DFT results

| Compound | Case | Method | Remark | Isotropic ²⁷Al hyperfine coupling a [MHz] | Axial ²⁷Al hyperfine coupling b (A∥ = a + 2b) [MHz] |
|---|---|---|---|---|---|
| aluminum nitride (AlN) | complex of aluminum-site zinc and an aluminum vacancy defect, charge -1, spin 3/2, about Cs symmetry, nucleus: Al with 4 N at 1.87 to 1.89 Å, 3.75 Å from the atom with the most spin, mean of 2 alike | DD-PBE0 on HSE06 geometries | the isotropic part lacks core polarization | -8.78 | 0.36 |